According to r2SCAN+rVV10 with independent particles and r2SCAN+rVV10's gap, ordered Ba$_{0.5}$Sr$_{0.5}$As (P6$_3$/mmc) has an electronic permittivity by independent particles of 9.48 and a spread of the onset of absorption between polarisations of 0.39 eV. At the r2SCAN+rVV10 level, Hg$_3$SbO$_2$F$_6$ (R$\bar{3}$m) shows an energy of formation of -1.6 eV/atom. According to HSE06 hybrid DFT, LiBH4 (P212121) has a calculated band gap of 7.5 eV. At the DD-r2SCANH with spin-orbit coupling level, CsCuO2 (Immm) shows a calculated band gap of 4.1 eV. According to an optimally tuned hybrid (PBE-based, with a spin-orbit correction), CdMg$_5$Te$_2$O$_{12}$ (P1) has a calculated excess of the least direct gap over the band gap, by the optimally tuned hybrid of 0.07 eV. At the r2SCAN meta-GGA level, calcium palladium hydride (CaPdH) (P4/mmm) shows a volume of 15 Å³/atom. At the time-dependent LDA level, scandium chromium boride (ScCrB$_4$) (Cmmm) shows a main peak of electron energy loss by TDDFT of 22.5 eV. At the HSE06 hybrid DFT level, cesium sodium aluminum phosphide (Cs$_2$NaAlP$_2$) (Ibam) shows a calculated least direct gap of 2.52 eV.